Calculated properties

Crystal & System & Theory & Remark & Result \\
\hline
O vacancy near the interface of SiO₂ on polar 4H-SiC surfaces & 5.2 Å into the amorphous SiO2 from interface 1, the Si face, (0001), of 4H-SiC against SiO2, total charge 0, reaction: Si-Si + H2O → Si-OH + H-Si & RPBE & one path at one site in one model; not checked against measurements & energy barrier from the initial state to the transition state 1.45 eV; reverse barrier 2.79 eV; reaction energy (negative = exothermic) -1.34 eV \\
near-interface V_O in a HfO₂/SiO₂/Si(001) heterostructure & 0.7 Å into the amorphous SiO2 from interface 1, the upper (001) face of Si against SiO2, total charge 0, reaction: Si-Si + HF → Si-F + H-Si & RPBE & one path at one site in one model; an end point may not be fully relaxed; the reactants have a lower arrangement; not checked against measurements & energy barrier from the initial state to the transition state 0.95 eV; reaction energy (negative = exothermic) -1.54 eV \\
an O vacancy near the interface of amorphous SiO2 on amorphous InGaZnO4 & 6.3 Å into the amorphous InGaZnO4 from interface 2, total charge +2, reaction: H in the O vacancy + H on a nearby anion → the vacancy + H2 & r2SCAN & one path at one site in one model; the reactants have a lower arrangement; not checked against measurements & energy barrier from the initial state to the transition state 0.64 eV \\
ordinary Hf–O bond in the vicinity of the interface of amorphous HfO₂ on amorphous InGa₃Zn₂O₈ & 1.7 Å into the amorphous HfO2 from interface 1, total charge 0, reaction: Hf-O + H2 → Hf-H + H-O & r2SCAN+rVV10 & one path at one site in one model; not checked against measurements & energy barrier from the initial state to the transition state 1.30 eV; reverse barrier 0.66 eV; reaction energy (negative = exothermic) 0.64 eV \\
threefold-coordinated Si atom bonded to two N and one O, close to the Si₄O₅N₂/Si(001) interface & 1.9 Å into the amorphous Si4O5N2 from interface 1, total charge 0, reaction: Si-H + NH3 → Si-NH2 + H2 & HSE06 & one path at one site in one model; a route with other bond changes is lower; an end point may not be fully relaxed; more than one step, with one saddle converged; the path dips below its start; not checked against measurements & energy barrier from the initial state to the transition state 2.38 eV \\
Si3≡Si• dangling bond near the SiO₂/Si(001) interface, model 3 & 0.8 Å into the Si from interface 2, total charge 0, reaction: Si• + H2 → Si-H + H & HISS & one path at one site in one model; the same calculation in HSE06 missed its lab check & energy barrier from the initial state to the transition state 1.05 eV \\
Si₀.₇₅Ge₀.₂₅(001)/SiO₂ interface with Si₀.₇₅Ge₀.₂₅ pseudomorphically strained to Si & Si dangling bond (backed by two Si and one Ge, a model of the Pb1 centre) near the interface, 1.0 Å into the Si0.75Ge0.25 from interface 1, total charge 0, reaction: Si• + HF → Si-F + H & HSE06 & one path at one site in one model; a route with other bond changes is lower; an end point may not be fully relaxed; more than one step, with one saddle converged; the path dips below its start; not checked against measurements & energy barrier from the initial state to the transition state 1.93 eV \\
N dangling bond bonded to two Si, close to the interface of Si₃N₄ on polar Al₀.₂₅Ga₀.₇₅N faces & 2.7 Å into the amorphous Si3N4 from interface 1, the metal face, (0001), of Al0.25Ga0.75N against Si3N4, total charge 0, reaction: N• + H2 → N-H + H & HSE06 & one path at one site in one model; the dangling bond's spin starts on another atom; the released atom ends up bonded, not free; more than one step, with one saddle converged; not checked against measurements & energy barrier from the initial state to the transition state 0.20 eV; reverse barrier 1.89 eV \\
V_O defect in the interface region of a-Al₂O₃ on a-InGaZn₄O₇ & 0.1 Å into the amorphous Al2O3 from interface 1, total charge +1, reaction: H in the O vacancy → the vacancy + H on a nearby anion & r2SCAN & one path at one site in one model; not checked against measurements & energy barrier from the initial state to the transition state 1.47 eV; reverse barrier 0.94 eV; reaction energy (negative = exothermic) 0.53 eV \\
regular Si-O bond near the interface of Al2O3 on Si(001) & 0.0 Å into the Si from interface 1, the upper (001) face of Si against Al2O3, total charge 0, reaction: Si-O + H2O → Si-OH + H-O & HISS & one path at one site in one model; the bonds that change differ from those named; not checked against measurements & energy barrier from the initial state to the transition state 2.28 eV; reverse barrier 1.01 eV; reaction energy (negative = exothermic) 1.27 eV \\
a Si dangling bond (backed by three O) near the interface of SiO2 on Si0.5Ge0.5(001) strained to Si & 3.6 Å into the amorphous SiO2 from interface 2, total charge 0, reaction: Si• + HF → Si-F + H & r2SCAN+rVV10 & one path at one site in one model; the released atom ends up bonded, not free; more than one step, with one saddle converged; not checked against measurements & energy barrier from the initial state to the transition state 1.01 eV \\
V_O near the GeO₂/Ge(001) interface & 0.6 Å into the amorphous GeO2 from interface 1, total charge +1, reaction: among the atoms of Ge-H-Ge, a step that breaks Ge-H and forms Ge-Ge and O-H & HISS & one path at one site in one model; a more direct path may be much lower; an end point may not be fully relaxed; may include a change elsewhere in the stack; more than one step, with one saddle converged; not checked against measurements & energy barrier from the initial state to the transition state 1.55 eV \\
a regular O atom near the interface of amorphous Al2O3 on amorphous InGaZnO4 & 3.2 Å into the amorphous Al2O3 from interface 1, total charge +1, reaction: O-H → H on another O, sought towards the channel's middle & HSE06 & one path at one site in one model; not checked against measurements & energy barrier from the initial state to the transition state 0.81 eV \\
O vacancy close to the interface of a HfO₂/SiO₂ gate stack on Si₀.₇₅Ge₀.₂₅(001) biaxially strained to match Si & 2.6 Å into the amorphous SiO2 from interface 1, the upper (001) face of Si0.75Ge0.25 against SiO2, total charge 0, reaction: among the atoms of Si-Si + H2, a step that breaks H-H and forms Hf-O, Si-H and Si-H & r2SCAN & one path at one site in one model; a more direct path may be much lower; the reactants have a lower arrangement; not checked against measurements & energy barrier from the initial state to the transition state 1.48 eV \\
Si dangling bond back-bonded to three N atoms near the interface of Si₃N₄ on the polar faces of GaN & 5.1 Å into the amorphous Si3N4 from interface 2, the N face, (000-1), of GaN against Si3N4, total charge +1, reaction: Si-H + H on an anion → bare Si + H2 & HISS & one path at one site in one model; the H2 is bound to the site; not checked against measurements & energy barrier from the initial state to the transition state 2.26 eV; reverse barrier 0.15 eV; reaction energy (negative = exothermic) 2.11 eV \\
V_O near the a-Al₂O₃/bixbyite-In₂O₃(001) interface & 4.8 Å into the bixbyite In2O3 from interface 2, total charge 0, reaction: the O vacancy + H2 → 2 H on its cations & RPBE & one path at one site in one model; not checked against measurements & energy barrier from the initial state to the transition state 0.70 eV; reverse barrier 1.20 eV; reaction energy (negative = exothermic) -0.50 eV \\